Computed values

compound; space group; case; lab value; method; remark; result
Al6PAs5; C222; Te substituting for As (site 1 of 3), 1 in 10; -; PBEsol; -; "calculated widest gap near the Fermi level 1.096 eV; calculated gap between filled and empty levels 0.000 eV"
BaMnRuP2; I-4m2; (100) surface, 3.9 Å film; -; WC; -; work function 3.86 eV
LuHCl; -; neutral Cl vacancy in a sheet, 24-atom cell, from the pure elements; -; LDA; doubtful: it includes the strain energy of another functional's geometry; formation energy 4.47 eV
Ru2B3; P63/mmc; -; a = 2.904, c = 12.812 Å (W2B5 type, arc-melted, X-ray powder diffraction); r2SCAN; -; "lattice constant a 2.910 Å; lattice constant c 12.78 Å"
In3Bi3S8; R-3m; Zn_In (6-fold site), 1 in 6; -; r2SCAN; -; substitution energy -0.17 eV
MnSbTe; P3m1; two-dimensional (2D) nanosheet, 3 layers; -; HSE06; -; calculated band gap 0.00 eV
Cu3SbSe4; P-43m; neutral V_Sb, 32-atom cell, from the pure elements; -; r2SCAN; -; formation energy 1.95 eV
NbV2C; Cmcm; -; -; r²SCAN-L; -; density of states within about 0.4 eV of the Fermi level 0.520 states/eV per atom
Be17Ta2; R-3m; neutral B interstitial, 38-atom cell; -; WC; -; density of states within about 0.4 eV of the Fermi level 0.172 states/eV per atom
YSiO (11-20); R-3m; 5.6 Å film; -; HISS; -; calculated band gap 0.16 eV
Ba2CoB2O6 (100); C2/m; 12.5 Å film; -; HSE06; not the ground state; ionization energy 4.63 eV
Pd2AlS3; Cm; -; -; PET-MAD-S 1.6 (machine-learned potential); -; formation energy -0.69 eV per atom
In2AlN3; P63mc; Ga_Al, 1 in 8; -; r2SCAN; -; "lattice constant a 3.393 Å; lattice constant c 16.69 Å; mean distance from the doped site to its 4 nearest neighbours 2.037 Å; change in volume per atom 0.312 %"
YWN3; R3c; neutral Y_W, 40-atom cell; -; DD-r²SCANH; -; "calculated widest gap near the Fermi level 1.222 eV; calculated gap between filled and empty levels 0.691 eV; net spin moment of the cell 3 μB; largest spin moment on one atom 0.466 μB"
VMnFeAl (110); F-43m; 4.0 Å film; -; r2SCAN; doubtful; magnetic moment 0.75 μB per atom
4Hb-TaS2; P63/mmc; sheet, 3 layers; -; rVV10; -; cleavage energy 0.58 J/m²
BeTlCl3 (001); C2/m; 10.5 Å film; -; TASK; -; ionization energy 7.52 eV
Ta2MoMnRu2; I4mm; -; -; r²SCAN+rVV10; doubtful: it includes the strain energy of another functional's geometry; formation energy -0.11 eV per atom
AgCu2AuSn2 (010); Cmcm; 6.3 Å film; -; r²SCAN+SOC; doubtful: it includes the strain energy of another functional's geometry; surface energy 0.58 J/m²
Ta3Mo4Cr (110); P4/mmm; 4.5 Å film; -; HSE06; doubtful: it includes the strain energy of another functional's geometry; surface energy 3.04 J/m²
TaMo3S7Se; P3m1; P substituting for S (site 3 of 7), 1 in 28; -; v2-sregTM; -; density of states within about 0.4 eV of the Fermi level 0.186 states/eV per atom
V3AlN; Cmcm; -; -; HISS; -; density of states within about 0.4 eV of the Fermi level 0.421 states/eV per atom
WVS2Te2; P-6m2; Sb_V, 1 in 4; -; HSE06; -; "net spin moment of the cell 3.553 μB; largest spin moment on one atom 1.436 μB"
ordered Ta0.5Nb1.5S5; P1; -; -; PET-OMAD-S (machine-learned potential); -; formation energy -0.75 eV per atom